Task: estimate the PBEsol+D3 result for BeNaAgSiSe4 (#82).
Answer: calculated band gap 1.43 eV

Q: What does HSE06 give for europium iridium germanide (EuIrGe2) (#166)?
A: The calculated band gap is 0.00 eV.

Q: What does HSE06 give for InNbO4 (I41/a)?
A: The calculated band gap is 3.82 eV.

Task: estimate the r2SCAN-L result for scandium oxide (Sc3O) (#182).
Answer: calculated band gap 0.00 eV

Task: estimate the WC result for Ti7AlN2 (Fm-3m).
Answer: calculated band gap 0.00 eV

Task: estimate the HSE06 result for calcium ruthenium iridium silicide (CaRuIrSi2) (#119).
Answer: calculated band gap 0.00 eV

Task: estimate the r2SCAN+D3(BJ) result for Cd3Zn3S4Se2 (#156).
Answer: calculated band gap 1.65 eV

Task: estimate the PBE0+SOC result for InGa2P2As (#44).
Answer: calculated band gap 2.09 eV

Task: estimate the HSE03 result for TiVS3Se (Cm).
Answer: calculated band gap 0.00 eV

Q: What does revM06 give for Cs2N3I (#127)?
A: The calculated band gap is 6.57 eV.

Q: What does AM05 give for the Zr-Pd-Au-Sn compound ZrPdAuSn (#216)?
A: The calculated band gap is 0.00 eV.

Task: estimate the LAK result for Hf2V (P4/nmm).
Answer: calculated band gap 0.00 eV

Q: What does HSE06 give for the Ca-Zr-Ir compound CaZr2Ir2 (#139) (+3% biaxial strain in the (001) plane)?
A: The calculated band gap is 0.00 eV.

Task: estimate the r2SCAN result for Ca2Y4SO7 (#160).
Answer: calculated band gap 3.98 eV

Q: What does TASK give for magnesium zinc oxide (Mg3ZnO4) (#139)?
A: The calculated band gap is 4.40 eV.

Task: estimate the vdW-DF2 result for the Ti-Fe-Co-Ga compound TiFeCoGa (#216) (on the lattice of TiFeCoAl).
Answer: calculated band gap 0.00 eV

Q: What does PBEsol give for the Ru-Rh-Al compound Ru4RhAl5 (#83)?
A: The calculated band gap is 0.00 eV.

Task: estimate the HSE06 result for alpha-WO3 (#130) (+2% biaxial strain in the (001) plane, other dimensions held).
Answer: calculated band gap 1.70 eV
Measurements on WO3 (P21/c) find a band gap of 2.6 eV (n-type).

Task: estimate the HISS+SOC result for SnMoS4 (Cm) (on the lattice of SnMoSe4).
Answer: calculated band gap 0.00 eV

Task: estimate the PBEsol result for W3Ag (Immm).
Answer: calculated band gap 0.00 eV

Task: estimate the HSE06 result for Pb2Sb2O4BrCl (#38) (+1.6% uniaxial strain along [001]).
Answer: calculated band gap 2.90 eV

Task: estimate the DD-RSH-CAM result for Lu2TaNbO8 (I-4).
Answer: calculated band gap 6.72 eV

Task: estimate the HSEsol result for Hf2ZrTiO8 (Cmm2) (+2.4% biaxial strain in the (001) plane).
Answer: calculated band gap 4.27 eV

Q: What does PBEsol give for the Ti-Ir-Co-In compound TiIrCoIn (#216)?
A: The calculated band gap is 0.00 eV.